* Au [Fm-3m], substitutional Mo: optB86b-vdW on r2SCAN geometries local magnetic moment on Mo 1.40 μB